Simulation summary

Ru substituting for Ni at the Σ3 (112)[1-10] symmetric tilt grain boundary in CsCl-type NiAl, substituting on the most open Ni site, one solute atom per 0.80 nm²
functional: r²SCAN
remark: not checked against measurements
segregation energy relative to a substitutional site in bulk NiAl (negative = favorable segregation): -0.11 eV